DFT results

With r2SCAN+rVV10, we obtain for BiScBr₆ (space group C2, #5) a ΔE_hull of 3 meV/atom, an E_coh of 3.34 eV per atom, a mass density of 4.64 g/cm^3 and a DFT+SOC formation energy of -1.332 eV per atom.
With r2SCAN+rVV10, we obtain for K5Se3 (space group I4/m) a computed energy gap of 0.9 eV.
Calculations on Ba6As3Br2Cl (space group P-3m1) with r2SCAN+rVV10 yield a cell volume per atom of 37 Å3/atom.
With r²SCAN, we obtain for CmCu2P2 (space group P-3m1) a magnitude of the Cm spin magnetic moment with spin-orbit coupling of 6.48 Bohr magnetons and a total spin magnetic moment with spin-orbit coupling of 6.52 μB per formula unit.